DFT results

With HSE06 hybrid DFT, we obtain for N_O near the a-Al2O3/bixbyite In2O3(001) interface (site in bixbyite In2O3, depth 2.5 Å, origin at interface 1) (remark: one site in one model; a metastable level; includes a wider rearrangement of the stack; an unsure charge correction; this method missed its lab check) a +4/+3 ionization level above the VBM of bixbyite In2O3 of 2.18 eV.

Calculations on Y substituting for Hf in HfZrO4 (Pc) (polar orthorhombic phase, Hf and Zr in alternate (001) planes, charge 0, spin 1/2, about C1 symmetry, nucleus: Zr with 7 O at 2.03 to 2.29 Å, 2.29 Å from the atom with the most spin) with DD-PBE0 on HSE06 geometries (remark: a lower, rearranged state exists; the defect's images may have set the spin's place; the isotropic part lacks core polarization) yield an axial hyperfine parameter b of ⁹¹Zr (defined by A∥ = a + 2b) of -0.61 MHz.

With HSE06 on r²SCAN geometries, we obtain for a Ga atom (bonded to 4 O; 3.34 Å from the defect) at an O vacancy (charge 0; the missing O was bonded to 2 Ga and 1 Zn; nearest metals Zn at 1.5 Å, Ga at 1.6 Å, Ga at 2.5 Å, Zn at 3.0 Å and Ga at 3.3 Å) in amorphous Ga-Zn-O with Ga:Zn = 1:1 (remark: such values missed their lab check; a learned potential made the glass) a ⁷¹Ga C_Q of -11.3 MHz.

With HSE06 hybrid DFT, we obtain for a pair made of Ca substituting for Y and Hf substituting for Y in cubic Y2O3 (charge -1, spin 1/2, on the Y site with 6 O at a mean 2.28 Å and the Y site with 6 O at a mean 2.28 Å, about C1 symmetry, nucleus: Y with 6 O at 2.24 to 2.38 Å, 3.79 Å from the atom with the most spin) (remark: hardly checked against measurements for such a metal; the orbital term is left out, and may be large; the isotropic part lacks core polarization) a smallest-magnitude principal component of A(⁸⁹Y) of -17.9 MHz, an yttrium-89 principal hyperfine coupling of intermediate magnitude of -18.9 MHz and a ⁸⁹Y hyperfine A-tensor eigenvalue of largest magnitude of -26.3 MHz.